Simulation summary

[PBE0-D3(BJ)//ωB97X-D3(BJ)] reaction RuCl2Br2(g) + e⁻ → RuClBr2⁻(g) + Cl(g) (remark: not checked against measurements): thermochemical onset at 0 K = -1.14 eV
[r2SCAN-D4//ωB97X-D3(BJ)] gas-phase ion-pair formation e⁻ + SnMe2(OH)2 → SnMe(OH)2⁺ + CH3⁻ + e⁻ (remark: not checked against measurements): thermochemical onset at 0 K = 10.00 eV
[r2SCAN-D4//ωB97X-D3(BJ)] the gas-phase dissociative electron attachment e⁻ + InMe(nBu) → In(nBu)⁻ + CH3 (remark: not checked against measurements): thermochemical onset at 0 K = 0.74 eV
[PBE0-D3(BJ)//ωB97X-D3(BJ)] gas-phase dissociative ionization e⁻ + AlMe2(OH2) → AlMe2⁺ + H2O + 2 e⁻ (remark: not checked against measurements): thermochemical onset at 0 K = 6.71 eV